According to OFR2, tetragonal CuAgHgSiTe4 (I-4) has a ΔE_mix vs. I-42m Cu2HgSiTe4 and I-42m Ag2HgSiTe4 of -0.712 meV/atom.